First-principles data

Calculations on the (100) surface of MnP-type NiSi (Pnma) (5.1 Å film) with MACE-MPA-0 (machine-learned potential) yield a surface energy of 1.99 J/m2.